Calculations on the transition state of the gas-phase protolysis Sc(acac)3 + HCl → Sc(acac)2Cl + Hacac (singlet path; Hacac: acetylacetone (enol), acac: acetylacetonate) with ωB97X-D3(BJ) yield a Sc-O distance (breaking bond) of 2.17 angstrom, a Mayer bond order of the breaking Sc–O bond of 0.73, a H-Cl distance (breaking bond) of 1.58 angstrom, a Mayer bond order of the breaking H–Cl bond of 0.50, a d(Sc–Cl) of the forming bond of 3.08 angstrom and a Mayer bond order of the incipient Sc···Cl bond of 0.30.